Simulation summary

According to r2SCAN+rVV10, MoCl5 adsorbed on hydroxylated (1̄11) surface of monoclinic ZrO₂, with 4.5 bridging OH groups per nm² (1.33 nm² supercell) (remark: includes a rearrangement of the surface) has a shift in the slab cell's dipole moment caused by adsorption (positive end towards vacuum counted as positive) of -0.90 e Å, a shift in the adsorption energy due to zero-point vibrations of 0.04 eV and a harmonic adsorption entropy at 250 °C and 1 bar of -190 J/(mol K). According to a collision-limit estimate on PBE0-D3(BJ), the gas-phase reaction GaCl3(NH3) → GaCl3 + NH3 (remark: not checked against measurements) has a log10 of an upper bound on the high-pressure rate constant in s⁻¹ at 200 °C of 3.0, a log10 of an upper bound on the high-pressure rate constant in s⁻¹ at 300 °C of 5.5 and a log10 of an upper bound on the high-pressure rate constant in s⁻¹ at 400 °C of 7.2. At the PBEsol on r2SCAN geometries level, slip along [0001] on the (101̄0) plane of CdS (space group #186) (interplanar spacing 2.40 Å at the slip plane) (remark: not checked against measurements; a relaxation didn't converge; the crystal came apart on this path, so it's no barrier to slip) shows an unstable SFE with out-of-plane relaxation only of 1155 mJ/m². According to optB88-vdW on rev-vdW-DF2 geometries, an ordered monolayer of the sulfonic acid C12H26O3S (R-SO3H → RSO3* + ½ H2, R = dodecyl) on (110) face of bare molybdenum (4.77 × 10¹⁴ molecules/cm², 1 per cell) (remark: not checked against measurements) has a per-molecule reaction energy ΔEr (from the uncoated surface and gaseous reactant, ΔEr < 0 favorable) of -3.99 eV.